Simulation summary

the gas-phase reaction InCl2(NMe2) → InCl2 + NMe2 was studied in ωB97M(2)//PBE0-D3(BJ) (remark: not checked against measurements), where its enthalpy of bond dissociation at 298 K equals 241.1 kJ/mol. an isolated neutral Co–Nb atom pair (lowest electronic state found, head-on collision, by centre-of-mass energy) was studied in scalar-relativistic ωB97M-V (remark: not checked against measurements), where its closest-approach distance at 1 eV equals 1.647 Å, its closest-approach distance at 3 eV equals 1.544 Å, its closest-approach distance at 10 eV equals 1.393 Å, its closest-approach distance at 30 eV equals 1.218 Å, its closest-approach distance at 100 eV equals 0.997 Å and its closest-approach distance at 300 eV equals 0.796 Å. the reaction cod* → cyclo[CH2CH2CHCHCH2CHCHCH]* + H* on Al/Ir-terminated IrAl(110) (cod: 1,5-cyclooctadiene) was studied in optB88-vdW//rev-vdW-DF2 (remark: the same calculation in rev-vdW-DF2 missed its lab check), where its activation energy from the adsorbed reactant equals 0.88 eV and its saddle-point energy with respect to the gaseous reactant equals -0.79 eV. Within ωB97M-V//ωB97X-D3(BJ), the gas-phase dissociative ionization e⁻ + W(CO)4(NH3) → W(CO)3(NH3) + CO⁺ + 2 e⁻ (remark: not checked against measurements) is found to have a thermochemical reaction threshold ΔE(0 K) of 15.94 eV. Within RPBE//r²SCAN+rVV10, the reaction Si-O-H* + HfCl4 → Si-O-HfCl3* + HCl (next cycle's ligand exchange; following O-H* + SiCl4 → O-SiCl3* + HCl and then O-SiCl3* + H2O → O-SiCl2(OH)* + HCl and then O-SiCl2(OH)* + H2O → O-SiCl(OH)2* + HCl and then O-SiCl(OH)2* + H2O → O-Si(OH)3* + HCl; the grafted Si is bonded to one O of the surface) on α-cristobalite SiO2(101) with 4.9 single Si-OH groups per nm² (1.63 nm² cell) (remark: r2SCAN+rVV10 missed its lab check on barriers) is found to have an activation barrier from the adsorbed state of 0.55 eV, a ΔE‡ measured from the infinitely separated reactants of 0.54 eV, a ΔE‡_rev (adsorbed products) of 0.25 eV and an energetic span δE, max(Ej − Ei) with state j after state i, desorption included of 0.55 eV. Within DFT-PBEsol, the solute Cd on the (111) surface of Pd (space group Fm-3m) (unreconstructed, with the B step (close-packed, with a triangular microfacet), on the vicinal (332) surface with terraces 12.7 Å wide, one Cd per 8.2 Å of step, with Cd as an adatom on the terrace, in an hcp hollow) (remark: converged only to about 0.04 eV) is found to have a work function change relative to the clean surface of -0.47 eV. Within ωB97M(2)//PBE0-D3(BJ), the gas-phase reaction [V(CF3)4]2 → 2 V(CF3)4 (remark: not checked against measurements; a ground state's spin is unsure) is found to have a Δ_dissH(298 K) of 38.9 kJ/mol. The etch reaction MgCl2(s) + iPrOH(g) → MgCl(OiPr)(g) + HCl(g) of bulk solid MgCl2 (space group R-3m) was studied in rev-vdW-DF2//r²SCAN+rVV10 (remark: only r2SCAN+rVV10 has a lab check's verdict), where its ΔE_overall per atom removed equals 3.19 eV. the gas-phase silylation reaction GeCl4 + SiH4 → GeCl3SiH3 + HCl was studied in transition-state theory with Eckart tunneling on ωB97M-V//ωB97X-D3(BJ) (remark: not checked against measurements), where its decadic logarithm of the fraction of reactive collisions in the infinite-pressure limit at 100 °C equals -37.3, its decadic logarithm of the fraction of reactive collisions in the infinite-pressure limit at 200 °C equals -30.1, its decadic logarithm of the fraction of reactive collisions in the infinite-pressure limit at 300 °C equals -25.4 and its decadic logarithm of the fraction of reactive collisions in the infinite-pressure limit at 400 °C equals -22.0. The etch step *AlF + *F → AlF2(g) (the Al is an adatom, and takes F from the terrace) on Al(111) with a terrace F density of 3.6 per nm² (1.10 nm² cell) was studied in RPBE//r²SCAN+rVV10 (remark: not checked against measurements), where its reaction energy with the products still adsorbed equals -0.58 eV. the aqueous oxidation of the Ge-H bond of Ge(OH)3-H by HO2⁻ (3 further explicit waters, etchant at 1 mol/L, multistep oxidation) was studied in ωB97M-V/SMD//B3LYP-D4 (remark: this method missed its lab check), where its reactant complex (RC) electronic energy relative to infinitely separated reactants equals -61.1 kJ/mol, its electronic energy of TS1 (Ge–O bond formation) relative to the isolated reactants equals -43.6 kJ/mol, its electronic energy of the adduct intermediate relative to the separated reactants equals -70.7 kJ/mol and its relative electronic energy of the product complex (separated reactants set to zero) equals -446.9 kJ/mol. Within PBE0-D3(BJ)//ωB97X-D3(BJ), the gas-phase dissociative ionization e⁻ + ZrCl3(dmp) → ZrCl2(dmp) + Cl⁺ + 2 e⁻ (dmp: 3-dimethylaminopropyl) (remark: not checked against measurements) is found to have a thermochemical reaction threshold ΔE(0 K) of 17.82 eV. A Si atom (bonded to 1 H at 1.62 Å, 2 Si at 2.34 Å and 1 Ge at 2.37 Å; bonded to the added H; 4.9 Å into the Si0.75Ge0.25 from the interface) at interstitial H (charge +1; 3.8 Å into the Si0.75Ge0.25 from the interface) in a stack of SiO2 on Si0.75Ge0.25(001) strained to Si was studied in DFT-HSE06 (remark: one small model of the interface; the alloy is an ordered stand-in), where its IAO-derived net atomic charge q(Si) in the ground state equals 0.25 e. Within LAK, Al_Ru in Ru(0001)/a-SiO2/Ru(0001) (O excess of 1.1 nm⁻²) (in the electrode's outer plane at interface 1, at a site bonded to 1 O + 9 Ru, 10.5×10¹³ per cm²) (remark: one site in one model) is found to have a Bader charge on Al of 1.85 e. An yttrium-on-hafnium substitution in hafnon (HfSiO4) (with the pure elements as reservoirs) was studied in DFT-HSE06 (remark: a lower state may be missing; a hybrid suits this metal reservoir poorly; not checked against measurements), where its defect formation enthalpy with the Fermi energy at midgap equals 0.26 eV, its q minimizing the formation energy E_f(q) at EF = Eg/2 above the VBM equals -1 e, its E_form at the VBM (q = +1) equals 3.12 eV and its E_form at the VBM (q = -1) equals 3.87 eV. the aqueous reaction H2O + H4O4Si2 (SMILES O[Si]1(O)O[SiH2]O1) → Si(OH)3(OSiH2OH) (undissociated molecules at 1 mol/L in pure water, no explicit solvent) was studied in ωB97M-V/SMD//B3LYP-D4 (remark: checked against only a few measurements), where its Gibbs free energy change for the reaction at 25 °C equals -83.4 kJ/mol and its Eel(products) − Eel(reactants) equals -110.1 kJ/mol.